Simulation summary

[PBEsol ΔSCF on r²SCAN+rVV10 geometries] dried amorphous SiO2, with strained, exposed Si and 1.4 free OH per nm², C atom (in C2H5; bonded to 3 H and C) of reacted GaEt3 (split into C4H10Ga (on O) and C2H5 (on Si)), coverage 0.69 per nm² (remark: its lab check passed, but had no case like this; one small patch, and a learned potential made the glass; the surface is metastable, as it has a lower form; other products may be lower): C 1s XPS peak position on a binding-energy scale zeroed at the adsorbate-free surface's vacuum level and calibrated with one measured line = 290.87 eV